First-principles data

compound & space group & theory & calculated band gap [eV] \\
\hline
S7Sn2U2 & Imm2, no. 44 & r2SCAN & 0.14 \\
AuGeP2 & I-42d, no. 122 & HSE06 & 0.00 \\
AuIr3Y4 & P4/mmm, no. 123 & r2SCAN & 0.00 \\
BeHgO4P & Pna21, no. 33 & HSE06 & 0.00 \\
Mn2O9RuSr3 & P-3m1, no. 164 & HSE06 & 0.00 \\
AlCr8Zr3 & P1, no. 1 & HSE06 & 0.00 \\
L12 Fe3Ni & Pm-3m, no. 221 & r2SCAN & 0.00 \\
LaSb3Y2 & P-3m1, no. 164 & HSE06 & 0.00 \\
In2La3Mg3Tl & P-62m, no. 189 & r2SCAN & 0.00 \\
AuNiSb & F-43m, no. 216 & HSE06 & 0.00 \\
BeN4ReSr2 & P21/m, no. 11 & HSE06 & 0.00 \\
F6K2Sb & P42/mnm, no. 136 & HSE06 & 1.48 \\
C12H20BPSi & P21, no. 4 & HSE06 & 5.19 \\
Br8GeSn2Sr & P2/m, no. 10 & HSE06 & 2.47 \\
BaI6U & Cc, no. 9 & HSE06 & 2.46 \\
BaIn2Sn2 & I4/mmm, no. 139 & HSE06 & 0.00 \\
HfTa4Ir5 & P4/mmm & r2SCAN & 0.00 \\
AtHSr & P4/nmm, no. 129 & HSE06 & 3.64 \\
SrZnAsO & P-3m1 & HSE06 & 0.73 \\
Ce2Li6N6U & P-31m, no. 162 & r2SCAN & 0.00 \\
Cu2MnTe4Tl & I-42m, no. 121 & HSE06 & 0.00 \\
PuRb2S3 & C2/m, no. 12 & HSE06 & 1.61 \\
K2PbZrTe4 & P2/m & HSE06 & 0.71 \\
C32H16Cl2GeN8 & P-1, no. 2 & r2SCAN+rVV10 & 1.06 \\